Computed values

compound	symmetry	theory	remark	calculated direct band gap [eV]
CsVTeO6	Imma	hybrid DFT (HSE06)	-	2.89
NaOH·3H2O	Cmc21	r2SCAN+rVV10	-	5.21
CsZn2AlTe4	P2	DFT (r2SCAN)	-	2.05
KSmS2	R-3m	DFT (PBE)	4f levels left out	2.80